DFT results

HSE06-D3(BJ)//r2SCAN+rVV10 gives the reaction O-Hf(NEtMe)3* + H2S → O-Hf(NEtMe)2(SH)* + HNEtMe (co-reactant's ligand exchange; following O-H* + Hf(NEtMe)4 → O-Hf(NEtMe)3* + HNEtMe; the grafted Hf is bonded to one O and one OH of the surface) on α-cristobalite SiO2(101) with 4.9 single silanols per nm² (1.63 nm² cell) (remark: not checked against measurements) an adsorption energy before reaction (negative if bound) of -0.51 eV, a reaction energy from separated reactants to separated products of -0.29 eV, an energy of reaction from isolated reactants to isolated products, at the best site identified of -0.57 eV, a reaction energy excluding product desorption (separated reactants to adsorbed products) of -0.76 eV and a desorption energy of the gaseous product of 0.46 eV.

HSE06-D3(BJ)//r2SCAN+rVV10 gives the reaction Al(CH3)3(g) → Al(CH3)2* + CH3* (dissociative adsorption) at two bonded surface atoms (bare Si and bare Si) on H/Si(110) surface, H-covered everywhere but the reaction site (1.25 nm² cell) (remark: not checked against measurements) an adsorption energy before reaction (negative if bound) of -0.90 eV and a reaction energy relative to the separated reactants of -2.81 eV.